We ran r²SCAN+rVV10 shifted to the HSE06 gap on triclinic C11H11F3N2O4S (#2) and found that its refractive index at 589 nm (at 31° from c) is 1.48, its refractive index at 589 nm (at 12° from b) is 1.74 and its refractive index at 589 nm (at 37° from a) is 1.99.
We ran DFT-r2SCAN on TaNbPtAu (P4mm) and found that its formation energy is -0.37 eV/atom.
When triclinic CoPuO4(OH)2 (#2) is calculated with r²SCAN+U shifted to the HSE06 gap, the onset of direct absorption at 1 per μm is 2.78 eV, the calculated onset above band gap is 0.13 eV, the onset of direct absorption at 10 per μm is 2.83 eV, the direct absorption at 589 nm is 0.00 per μm and the efficiency of an ideal solar cell 0.5 μm thick by direct absorption is 6.9 %.
We ran DFT-r2SCAN on CuTaVS4 (Imma) (remark: metallic, and in good metals electrons carry most of the heat) and found that its bulk over shear modulus is 2.49, its longitudinal sound speed is 5.17 km/s, its transverse sound speed is 2.65 km/s, its mean sound speed is 2.96 km/s, its Debye temperature is 337 K and its minimum lattice thermal conductivity is 0.85 W/(m K).